Calculations on the (100) surface of KAgInCl6 [C2] (6.9 Å film) with r²SCAN yield a computed band gap of 0.00 eV.
Calculations on CsOsF₆ [R3̄m] with r²SCANh yield a computed band gap of 3.24 eV.
Calculations on a (110)-oriented film of TiTaMn (about 11 Å thick, with Fe for the outermost Mn) with OFR2 yield a computed band gap of 0.00 eV.
With r²SCAN, we obtain for the (101̄0) face of Y₃PtIn₃Sn₂ [P6̄2m] (13.0 Å film) a computed band gap of 0.00 eV.
Calculations on the (11-20) surface of Na5HCl4 [R-3m] (5.8 Å film) with r²SCAN yield a computed band gap of 3.60 eV.
Calculations on Cs₂TeO₄ [I4/mmm] with GGA-PBEsol yield a computed band gap of 0.94 eV.
With HSE, we obtain for HgAl4Sb4Te [Cm] a computed band gap of 1.58 eV.
Calculations on the (001) face of CsLiCl₂ [P4/nmm] (9.4 Å film) with MS2 yield a computed band gap of 5.43 eV.
With LDA, we obtain for the (100) face of GaAl₂P₂Sb [I4̄m2] (10.0 Å film) a computed band gap of 0.40 eV.
With GGA-PBEsol, we obtain for the (010) surface of Hg2Zn2S3Se [Cm] (6.0 Å film) a computed band gap of 1.71 eV.
Calculations on the (001) face of EuIrSn₂ [Cmcm] (3.7 Å film) with r²SCAN yield a computed band gap of 0.00 eV.
With r²SCAN, we obtain for the (110) face of Fe₂Co₂Ni [I4mm] (6.9 Å film) a computed band gap of 0.00 eV.
With HSE, we obtain for MoOBr₃Cl [P1] a computed band gap of 1.28 eV.
With HISS, we obtain for the (101) face of Zr₂Sn [I4/mcm] (4.4 Å film) a computed band gap of 0.00 eV.
Calculations on a (110)-oriented film of Fe₄IrAl₅ (about 8 Å thick) with HSE12 yield a computed band gap of 0.00 eV.
With BLYP, we obtain for the (001) face of Ba₂Cu₄Zn₅ [C2/m] (12.4 Å film) a computed band gap of 0.00 eV.
Calculations on the (010) face of Ti₂NiAs [P2₁/m] (3.6 Å film) with PBEsol+DMFT yield a computed band gap of 0.00 eV.
Calculations on a (001) film of Pd2Ni (about 12 Å thick ({110} on the underlying cubic axes), with Rh for the outermost Pd) with r²SCAN yield a computed band gap of 0.00 eV.
As measured, bulk Ta2O5 (phase not stated) has a band gap of 4.0 eV. Calculations on the (001) face of B-Ta₂O₅ (10.7 Å film) with HSEsol yield a computed band gap of 4.33 eV.
Calculations on the (110) face of HfNbMn₂ [Fm3̄m] (8.7 Å film) with optB88-vdW yield a computed band gap of 0.00 eV.
Calculations on Al2SnI6 [R3] with GW (G₀W₀@PBEsol) yield a computed band gap of 3.24 eV.
Calculations on the (010) face of Ag₂Te₃S [Cc] (18.1 Å film) with HSE yield a computed band gap of 0.43 eV.
With HSE, we obtain for Bi₇SbP₆Se₂ [Cm] a computed band gap of 0.00 eV.
With HSE12s+SOC, we obtain for the (100) face of BaAu₂GaGe [P4/nmm] (9.2 Å film) a computed band gap of 0.00 eV.
With HSE, we obtain for the (100) face of Y₄BiTe₃ [I4/mmm] (12.2 Å film) a computed band gap of 0.00 eV.
Calculations on the (11-20) surface of LiBa2CuP2 [P-6m2] (8.6 Å film) with r²SCAN yield a computed band gap of 1.09 eV.
Calculations on In₃AlAs₄ [P3m1] with HISS yield a computed band gap of 1.15 eV.
With HSE03+SOC, we obtain for BaPt₂Al₂ [P4/nmm] a computed band gap of 0.00 eV.
Calculations on the (100) face of Ga₂STe₂ [Imm2] (6.2 Å film) with HSEsol+SOC yield a computed band gap of 2.18 eV.
With r²SCAN+rVV10, we obtain for the (110) face of Sr₂ZnPBi [Cmc2₁] (8.5 Å film) a computed band gap of 0.62 eV.
With r²SCAN, we obtain for the (100) surface of In4GaAsSb4 [I-4m2] (6.7 Å film) a computed band gap of 0.32 eV.
With HSE, we obtain for the (10-10) surface of Bi2AsTe [R-3m] (6.5 Å film) a computed band gap of 0.00 eV.